Simulation summary

Calculations on the (110) surface of Ti3TaNb (C2/m) (9.6 Å film) with HSE06 yield a calculated energy gap of 0.0 eV. With HSE06, we obtain for a neutral O vacancy in CaLa2O4 (Fd-3m) (28-atom cell, from the pure elements) (remark: doubtful: it includes the strain energy of another functional's geometry) a formation enthalpy of 6.5 eV. With WC, we obtain for a (101) slab of tetragonal PtIn₄ (No. 125) (thickness t = 8.5 Å) (remark: doubtful: it includes the strain energy of another functional's geometry) a surface energy σ of 0.8 J m⁻². Calculations on rhombohedral CdAl₄Sb₄S (No. 160) with PBEsol (remark: doubtful: it relaxed to a cell whose proportions differ from the given one's by over 8%) yield a me* of 0.12 m_0. Calculations on a (101̄1) slab of hexagonal VSn (No. 191) (thickness t = 7.6 Å) with r2SCAN+SOC yield a work function φ of 4.5 eV. With LDA, we obtain for a (112̄0) slab of rhombohedral potassium lanthanum sulfide (No. 166) (thickness t = 10.6 Å) a conduction band minimum below the vacuum level of 2.5 eV. With BLYP, we obtain for a neutral Cu monovacancy (VCu) in orthorhombic NiCuSn₂ (No. 51) (32-atom cell, μi = μi(pure element)) (remark: doubtful: it includes the strain energy of another functional's geometry) a formation enthalpy of 0.1 eV. With PBEsol, we obtain for a (100) slab of tetragonal CaCoPdGe₂ (No. 119) (thickness t = 6.1 Å) a calculated energy gap of 0.0 eV. With PET-OMat-S (machine-learned potential), we obtain for tetragonal LaIr₂GeP (No. 129) a lowest q = 0 optical phonon frequency ν_opt (minus sign if imaginary) of 62.45 cm⁻¹. Calculations on a (001) slab of NaCl-type americium phosphide (thickness t = 14.0 Å) with MS-B86bl yield a magnetic moment of 3.0 μB per atom. With r2SCAN, we obtain for a (010) film of WPt3Ni (about 14 Å thick (on the ordered crystal's own axes), with Pd for the outermost Pt) a work function φ of 4.7 eV. With BEEF-vdW, we obtain for tetragonal Fe₂PtPdNi₈ (No. 123) a mean density of states in a window of roughly ±0.4 eV centred on EF of 1.012 states/eV per atom, a spin polarization P close to the Fermi level of -52.73 % and a maximum spin magnetic moment on a single atom of 2.889 μB. Calculations on P on the S site (P_S) (site 4 of 4) in hexagonal TaWV₂S₈ (No. 187) (1 out of 24) with SevenNet-l3i5 (machine-learned potential) (remark: doubtful: it includes the strain energy of another functional's geometry) yield a substitution energy E_sub of 0.8 eV. Calculations on Sb on the Si site (SbSi) in orthorhombic Li₂CdSiO₄ (No. 31) (1 out of 4) with r2SCAN (remark: doubtful: two programs disagree under PBEsol) yield a substitution energy E_sub of 6.7 eV. With HSE06, we obtain for triclinic W₄Sn₂TeS₇Se₄ (No. 1) (two solute atoms far from each other) (remark: doubtful: it includes the strain energy of another functional's geometry) a pair binding energy (negative = bound) of 0.218 eV. Calculations on I on the Te site (ITe) (next to 3 Pd) in trigonal HfPdTe₄ (No. 164) (1 out of 16) with rVV10 yield a mean density of states in a window of roughly ±0.4 eV centred on EF of 0.526 states/eV per atom. Calculations on a thin film exposing the (101̄0) face of Ti₆Bi₂P (about 12 Å thick, orientation given in the ordered crystal's axes, with zirconium in place of the outermost titanium) with HSE06 yield a calculated energy gap of 0.0 eV. With PBEsol, we obtain for a neutral Na vacancy (site 1 of 2) in Na2YAgI6 (R3) (30-atom cell) (remark: doubtful: the moment doesn't fit the electron count, so bands are partly filled on this k-mesh) a net spin magnetic moment per cell of 0.674 μB and a maximum spin magnetic moment on a single atom of 0.130 μB. With HSE06, we obtain for Mn5FeCo6 (Cmmm) a magnetic moment of 2.5 μB per atom. With r2SCAN+rVV10, we obtain for rhombohedral Pb₃Sn₂Se₄Te (No. 160) a calculated energy gap of 0.4 eV. With r2SCAN, we obtain for a (100) slab of monoclinic Fe₁₀Si (No. 12) (thickness t = 5.0 Å) a surface energy σ of 2.7 J m⁻². With r2SCAN, we obtain for Ag on the Au site (AgAu) (next to 9 Au and 3 Cu) in rhombohedral Au₃Cu₂ (No. 166) (1 out of 21) a mean density of states in a window of roughly ±0.4 eV centred on EF of 0.292 states/eV per atom. With HSE06, we obtain for a neutral Sn monovacancy (VSn) (next to 12 Pd) in tetragonal Pd₇Au₆Sn₃ (No. 123) (calculated in a cell of 32 atoms) a mean density of states in a window of roughly ±0.4 eV centred on EF of 0.277 states/eV per atom. Calculations on rhombohedral Ca₃Co₂O₆ (No. 167) with LDA yield a maximum spin magnetic moment on a single atom of 2.682 μB. Measurements on it find an ordered moment of 5.3 μB (for Co, CoII site, long-period incommensurate structure, moments along c, neutron diffraction). Calculations on a thin film exposing the (100) face of IrZn₈ (approximately 8 Å thick, {110} in cubic notation, with mercury replacing the outermost zinc) with r2SCAN yield a calculated energy gap of 0.0 eV. With r2SCAN, we obtain for N on the O site (NO) (next to 6 Ba) in tetragonal Ba₃NiO₅ (No. 140) (1 out of 20) a mean density of states in a window of roughly ±0.4 eV centred on EF of 0.382 states/eV per atom, a spin polarization P close to the Fermi level of -50.53 %, a net spin magnetic moment per cell of 13 μB and a maximum spin magnetic moment on a single atom of 1.957 μB. Calculations on a neutral vanadium monovacancy (v_V) (next to 3 S and 3 Se) in trigonal WVS₃Se (No. 156) (calculated in a cell of 36 atoms) with r2SCAN (remark: doubtful: the cells may differ in a second way, such as a distortion that only some of them made, so their differences needn't come from the stated change) yield a mean density of states in a window of roughly ±0.4 eV centred on EF of 0.250 states/eV per atom, a spin polarization P close to the Fermi level of 3.59 % and a net spin magnetic moment per cell of 3.369 μB. Calculations on a (010) slab of orthorhombic V₃Mo (No. 63) (thickness t = 12.6 Å) with HSE06 (remark: doubtful: it includes the strain energy of another functional's geometry) yield a surface energy σ of 2.8 J m⁻². Calculations on a (112̄0) slab of hexagonal YAgAl (No. 187) (thickness t = 9.1 Å) with PBEsol (remark: doubtful: the cells may differ in a second way, such as a distortion that only some of them made, so their differences needn't come from the stated change) yield a work function φ of 3.9 eV. Calculations on Co on the Ir site (CoIr) in tetragonal LaIrSiP (No. 129) (1 out of 8) with optB88-vdW yield a mean density of states in a window of roughly ±0.4 eV centred on EF of 0.394 states/eV per atom. Calculations on orthorhombic Pd₂Cu₃Ga₈ (No. 65) with r2SCAN+SOC yield a mean density of states in a window of roughly ±0.4 eV centred on EF of 0.299 states/eV per atom. Calculations on a (001) slab of orthorhombic Hf₂Pd₂Au (No. 63) (thickness t = 9.7 Å) with PBEsol yield a mean density of states in a window of roughly ±0.2 eV centred on EF of 0.698 states/eV per atom.